DFT-HSE06 gives Sr4Zn4Bi3AsF4 [I4mm] a ΔH<sub>mix</sub> relative to SrZnBiF (P4/nmm) and SrZnAsF (P4/nmm) of 11.13 meV per atom.